Calculated properties

Calculations on In3Sb2As (C2221, No. 20) with SevenNet-l3i5 (machine-learned potential) yield an energy per atom referenced to the I-4m2 atomic arrangement of -5.082 meV/atom.
With MACE-MPA-0 (machine-learned potential), we obtain for Ga3PSb2 (C2221) an energy per atom referenced to the I-4m2 atomic arrangement of -19.55 meV/atom.
With MS2, we obtain for ScGeSbTe4 (Cccm, No. 66) an energy per atom referenced to the I-4m2 atomic arrangement of 21.48 meV/atom.
Calculations on FeNiB2 (P2/c) with MS2 (remark: doubtful: it includes the strain energy of another functional's geometry) yield an energy per atom referenced to the I-4m2 atomic arrangement of 28.99 meV/atom.